DFT results

trigonal SrGe2Se3 (P-3m1) by DFT-HSE06 → calculated smallest direct gap 1.326 eV, hole mass (harmonic mean over directions) 0.314 m_e
monoclinic ordered Mg0.6Zn0.4O (C2/m), (010) plane strained biaxially by -1.5% by DFT-HSE06 → calculated smallest direct gap 5.077 eV, energy relative to the unstrained cell 5.117 meV/atom, mean in-plane stress, positive in tension -5.876 GPa
2H-YCuO2 (P6_3/mmc) by r2SCAN+rVV10 → calculated smallest direct gap 2.985 eV
cubic CdRh2In (Fm-3m) by MACE-MPA-0 (machine-learned potential) → volume 16.9 Å³ per atom
BaCuSn2 (R-3m) by MACE-MPA-0 (machine-learned potential) → elastic constant C44 22.54 GPa, Poisson's ratio (Hill average) 0.284, longitudinal speed of sound in a polycrystal 3.067 km/s, transverse speed of sound in a polycrystal 1.684 km/s, elastic Debye temperature 182.5 K
rhombohedral Mg2Zn3SSe4 (R3m), (10-10) plane strained biaxially by -0.8% by DFT-PBEsol → volume 22.9 Å³ per atom
cubic In2AuAg (Fm-3m) by DFT-r2SCAN → density 10.73 g/cm³, mean distance to the nearest neighbour 2.995 Å, lattice constant a 6.916 Å, mean distance from the In site to its 8 nearest neighbours 2.995 Å
CoNi5 (Cmmm) by EAM (force field) → lowest optical phonon at the zone centre (negative if imaginary) 185.9 cm⁻¹
orthorhombic Al3GaInN5 (Imm2) by DFT-PBEsol → static dielectric constant 66.9
orthorhombic HfZrPd3Ag (Imm2) by DFT-PBEsol → formation energy -0.66 eV per atom
cubic Ir3Co (Pm-3m), keeping the Ir3Rh lattice by rSCAN (remark: doubtful) → mean Fermi velocity 4.013 10⁵ m/s
NiPt2Cu (Pmmm) by SevenNet-0 (machine-learned potential) (remark: without LO-TO splitting) → highest zone-center phonon 221 cm⁻¹